Simulation summary

Calculations on a neutral sodium vacancy defect (VNa) in trigonal UNa2F6 in P321, No. 150 (27-site supercell, all Δμ = 0 relative to the elemental phases) with SevenNet-0+D3(BJ) (machine-learned potential) yield a defect formation energy of 2.7 eV.

Calculations on a neutral Al vacancy (next to 8 Co, 3 Ni and 1 Rh) in RhCo6Ni2Al3 in Fmmm (36-atom cell, from the pure elements) with DFT (r2SCAN) (remark: doubtful: the cells may differ in a second way, such as a distortion that only some of them made, so their differences needn't come from the stated change) yield a defect formation energy of 2.6 eV.